With DFT-PBEsol, we obtain for the band of the symmetric C-H stretch of CH3 bonded to three Ru (one mode per cell) at the reacting site after the step AlMe2(OiPr) → AlMe(OiPr)* + Me* on bare Ru(0001) (1.0 nm² cell) (remark: such values missed their lab check in r2SCAN+rVV10; the product may have lower forms) a harmonic wavenumber of 2628 cm-1. Calculations on the band of the symmetric N-H stretch of weakly hydrogen-bonded NH2 bonded to Si (3 modes per cell) at the reacting site before the step N-H* + RuCp2 → N-Ru(C5H5)* + CpH on β-Si₃N₄(0001) surface terminated with 6.0 NH₂ and 6.0 NH per nm² (1.5 nm² surface cell) with DFT-PBEsol (remark: such values missed their lab check in r2SCAN+rVV10) yield a harmonic wavenumber (intensity-weighted mean) of 3366 cm-1. With DFT-PBEsol, we obtain for the band of the bend of OH bonded to two Al and Hf (mixed with the bend of OH bonded to two Al; the higher in wavenumber of 2 such; one mode per cell) at the reacting site before the step O-H* + (O)2HfCl2* → (O)3HfCl* + HCl (earlier: HfCl4 binds at O-H and loses Cl as HCl, then the grafted group loses Cl as HCl to another O-H) on hydroxylated α-Al₂O₃(0001) surface with 15.3 bridging OH groups per nm² (1.4 nm² surface cell) (remark: such values missed their lab check in r2SCAN+rVV10) a harmonic wavenumber of 822 cm-1. With rev-vdW-DF2, we obtain for the band of the antisymmetric Si-O stretch of O bonded to two Si (one mode per cell) at the reacting site after the step O-H* + SiMe3(NEt2) → O-SiMe2(NEt2)* + CH4 on alpha-cristobalite SiO₂ (101) surface carrying 4.9 × 10¹⁴ single silanols/cm² (1.6 nm² surface cell) (remark: such values missed their lab check in r2SCAN+rVV10; the product may have lower forms) a harmonic wavenumber of 1071 cm-1. Calculations on the band of the antisymmetric C-H stretch of CH3 bonded to three Mo (one mode per cell) at the reacting site after the step Pt(MeCp)Me3 → Pt(MeCp)Me2* + Me* on clean (110) surface of molybdenum (1.1 nm² surface cell) with rev-vdW-DF2 (remark: such values missed their lab check in r2SCAN+rVV10; other bonds also changed, which the equation doesn't show; the product may have lower forms) yield a harmonic wavenumber of 2622 cm-1. With DFT-r2SCAN, we obtain for Si on In's site next to Zn on Ga's site in CuAu-I ordered InGaAs2 (P-4m2) (In and Ga in alternate (001) planes (the real alloy is mostly random), charge 0, C1 symmetry, local vibrational mode: the highest of 3) a harmonic wavenumber of 365 cm-1, a harmonic wavenumber (64-site cell, one k-point) of 371 cm-1 and a harmonic wavenumber (³⁰Si in place of ²⁸Si at the defect's Si) of 355 cm-1. Calculations on the band of the bend of OH bonded to Ge (mixed with the antisymmetric N-C stretch of CH3 bonded to N; rock of CH3 bonded to N; one mode per cell) at the reacting site after the step O-H* + Hf(NMe2)4 → O-Hf(NMe2)3* + HNMe2 on 2×1-reconstructed (100) face of germanium with each row consisting of identically oriented OH–Ge–Ge–H dimers (1.3 nm² surface cell) with r²SCAN+rVV10 (remark: the product may have lower forms) yield a harmonic wavenumber of 1132 cm-1. Calculations on the band of the O-H stretch of OH bonded to Hf (one mode per cell) at the reacting site before the step OH* + MeSO3H → O3SMe* + H2O on hydroxylated monoclinic HfO₂(-111) with terminal and bridging OH densities of 2.3 and 2.3 nm⁻² respectively (1.3 nm² surface cell) with rev-vdW-DF2 (remark: such values missed their lab check in r2SCAN+rVV10) yield a harmonic wavenumber of 3684 cm-1.